Ir1 Ta7 (Pm-3, #200), V(Ir) (q = 0) center, 32 atoms per supercell / HSE06 hybrid DFT / mean density of states in a window of roughly ±0.4 eV centred on EF: 0.703 states/eV per atom
Co2 Ge4 Ni1 Pt1 (Pm, #6) / DFT (PBEsol) / mean density of states in a window of roughly ±0.4 eV centred on EF: 0.410 states/eV per atom / mixing energy relative to PtNi3Ge4 and PtCo3Ge4 in the Pm structure: -1.142 meV/atom
BaGa2Si2 (Cmcm) / DFT (PBEsol) / mean density of states in a window of roughly ±0.4 eV centred on EF: 0.198 states/eV per atom
Ba1 Te4 U1 (C2/m, #12) / r2SCAN meta-GGA / mean density of states in a window of roughly ±0.4 eV centred on EF: 0.594 states/eV per atom / spin polarization ratio near the Fermi energy: 83.86 % / highest spin magnetic moment among all atomic sites: 2.534 Bohr magnetons
Al3 Pt1 Ta2 (R-3m, #166), Pt(Al) (q = 0) center, 24 atoms per supercell / HISS / mean density of states in a window of roughly ±0.4 eV centred on EF: 0.401 states/eV per atom
N3 Sc2 Ti2 (P-1, #2) / DFT (PBEsol) / mean density of states in a window of roughly ±0.4 eV centred on EF: 0.404 states/eV per atom
Ti6SiC2N2 (C2/m) / r2SCAN meta-GGA / mean density of states in a window of roughly ±0.4 eV centred on EF: 0.364 states/eV per atom
Ba4 In1 Mg1 (P4/mmm, #123) / HSE06 hybrid DFT / mean density of states in a window of roughly ±0.4 eV centred on EF: 0.839 states/eV per atom